Simulation summary

formula & symmetry & theory & result \\
\hline
Pd$_{2}$Zr$_{2}$La & I4/mmm, no. 139 & r²SCAN & V/N 24 Å³ per atom \\
Ga$_{2}$NiCoZr$_{8}$ & P422, no. 89 & HSE & electronic DOS in a window of about ±0.4 eV centered on the Fermi energy 0.933 states/eV per atom \\